{"formula": "AlGaIn3Sb5", "sg": "Cm", "case": "pressurized to 4 GPa", "xc": "DFT (r2SCAN)", "average volume per atom [Å^3/atom]": 30}